We ran PBE on YBaCuFeO$_5$ (P4mm) (biaxial ε$_∥$ = -1%, (001) plane) (remark: doubtful) and found that its spin polarisation near the Fermi level is -14.61 % and its mean in-plane stress σ$_∥$ (positive = tensile) is -3.283 GPa.
We ran PBEsol on Ga$_4$Al$_2$P$_3$As$_3$ (P3m1) (uniaxial strain ε = +1% along [11$\bar{2}$0]) and found that its harmonic mean of the directional hole effective masses is 0.220 m0, its E$_{strain}$ is 0.748 meV/atom and its uniaxial normal stress (compression negative) is 1.188 GPa.
When CoSe (P6$_3$/mmc) (P = 4 GPa) is calculated with r²SCAN, the mean density of states in a window of roughly ±0.2 eV centred on E$_F$ is 0.742 states/eV per atom and the ⟨v$_F$⟩ is 2.999 10⁵ m/s.
We ran r²SCAN on CaCdHg$_6$S$_8$ (P$\bar{4}$2m) (remark: doubtful) and found that its formation energy is -0.5 eV atom⁻¹.